With r2SCAN meta-GGA, we obtain for YNbPt2Sn2 [Pmn21] a mean electron mass of 0.80 electron masses.